First-principles data

1. sodium zinc orthosilicate (Na2ZnSiO4) (Pc): r2SCAN meta-GGA b-axis hole effective mass 3.3 mₑ, mh at 13° to the (100) plane normal 4.3 mₑ, hole effective mass at 13° from the c axis 24 mₑ
2. NaCuZnF6 (P-31c): r2SCAN meta-GGA ΔEf -2.31 eV atom⁻¹
3. Li2SbSe3 (C2/m): r2SCAN meta-GGA avg. Bader charge (Li) 0.90 e, avg. Bader charge (Sb) 1.17 e, avg. Bader charge (Se) -0.99 e
4. La3AsNS (P2_1/m): r²SCAN+rVV10 ΔEf -1.87 eV atom⁻¹
5. Ba3VBS7 (Pnma): r²SCAN + spin-orbit coupling valence-band spin-splitting energy 0.00 meV, VB spin-splitting coefficient α 0.00 eV Å, conduction-band spin splitting Δc 0.00 meV, k-linear conduction-band spin-splitting coefficient 0.00 eV Å
6. K2CuP2O7 (P-42_1m): r2SCAN meta-GGA hole effective mass mh* in the (001) plane 2.4 mₑ
7. Sn4TeSe4 (I4/m), 119Sn Mössbauer spectrum: r²SCAN+rVV10 tin isomer shift referenced to SnO2 or CaSnO3 3.08 mm/s, quadrupole splitting ΔEQ of Sn -0.35 mm/s, zz component of the Sn electric-field-gradient tensor in its principal axis system 3.99 ×10²¹ V/m², asymmetry parameter of the electric field gradient at Sn 0.64
8. Ni5Rh4Zn (C2/m): r2SCAN meta-GGA mean atoms-in-molecules (AIM) basin volume for Ni 10.7 Å3, mean atoms-in-molecules (AIM) basin volume for Rh 14.7 Å3, mean atoms-in-molecules (AIM) basin volume for Zn 10.4 Å3
9. La3YRu2 (C2/m): r2SCAN meta-GGA ratio of absorption cross-section to particle volume for a small sphere suspended in water at wavelengths of 400 to 700 nm 12 μm²/μm³, ratio of absorption cross-section to particle volume for a small sphere suspended in water at wavelengths of 700 to 1350 nm 6.6 μm²/μm³
10. V2NiRh9 (P4/mmm): r2SCAN meta-GGA minimum V–Rh interatomic distance 2.60 Å, closest Rh–Rh contact distance 2.65 Å, minimum Ni–Rh interatomic distance 2.66 Å
11. SrPbSn2Se4 (P2/m): r²SCAN+rVV10 computed Eg 0.38 eV
12. BiZnFeO5 (P2_1/c): r²SCAN+U shifted to the HSE06 gap n∞ 2.18, ε_inf 4.74, refractive index at 589 nm 2.41, zero-frequency electronic birefringence Δn(0) 0.191, birefringence value (Δn) at λ = 589 nm 0.212, absorption threshold for vertical transitions at α = 1 μm⁻¹ 1.93 eV
13. NaPtPaSe3 (Cmcm): HSE06 hybrid DFT computed direct gap Eg^dir 1.22 eV, computed E_gap with SO coupling 1.11 eV, computed SOC-corrected minimum direct gap 1.15 eV
14. LiAgYCl5 (C2/c): r²SCAN+rVV10 avg. Bader charge (Li) 0.91 e, avg. Bader charge (Ag) 0.60 e, avg. Bader charge (Y) 2.19 e, avg. Bader charge (Cl) -0.74 e
15. PmRhH6 (R-3m): r2SCAN meta-GGA ΔEf -0.48 eV atom⁻¹
16. Ca2Cu3Ga4 (Fmmm): r2SCAN meta-GGA Ca 3d partial density of states at the Fermi level per eV per Ca atom 0.51, Cu 3d partial density of states at the Fermi level per eV per Cu atom 0.089, Ga 4s partial density of states at the Fermi level per eV per Ga atom 0.073, Ga 4p partial density of states at the Fermi level per eV per Ga atom 0.43
17. Pd8Ga2Se (C2/m): r2SCAN meta-GGA interband contribution to ε2 at 0.5 eV 70, interband contribution to ε2 at 0.75 eV 43, interband contribution to ε2 at 1 eV 30, interband contribution to ε2 at 1.25 eV 24, interband contribution to ε2 at 1.5 eV 23, interband contribution to ε2 at 2 eV 18
18. andalusite-type Al2GeO5: r²SCAN shifted to the HSE06 gap refractive index along the a axis at 589 nm 1.67, nb(589 nm) 1.67, refractive index along the c axis at 589 nm 1.66
19. Y2O2(O2) (C2/m): r2SCAN meta-GGA mean atoms-in-molecules (AIM) basin volume for Y 12.3 Å3, mean atoms-in-molecules (AIM) basin volume for O 13.1 Å3
20. Ba2Ca(BO3)2 (R-3m): r2SCAN meta-GGA VB1–VB2 splitting 0.12 eV
21. Ge11Si18As3 (P1): r2SCAN meta-GGA Ge 4s partial density of states at the Fermi level per eV per Ge atom 0.069, Ge 4p partial density of states at the Fermi level per eV per Ge atom 0.13, Si 3p partial density of states at the Fermi level per eV per Si atom 0.14, As 4s partial density of states at the Fermi level per eV per As atom 0.17, As 4p partial density of states at the Fermi level per eV per As atom 0.13
22. pyrochlore Sn2Ta2O7: r2SCAN meta-GGA E_hull 137 meV per atom, E_coh per atom 6.21 eV atom⁻¹, crystallographic density Dx 7.87 g cm⁻³, E_form (SOC) -2.353 eV atom⁻¹; vs measured: density = 8.33 g/cm³ (sukulaite, synthetic)
23. LaNiCuSn2 (P4/nmm), 119Sn Mössbauer spectrum: r2SCAN meta-GGA average isomer shift relative to CaSnO3 or SnO2 1.72 mm/s
24. SrCa2LaCu (P4/mmm): r2SCAN meta-GGA computed Eg 0.00 eV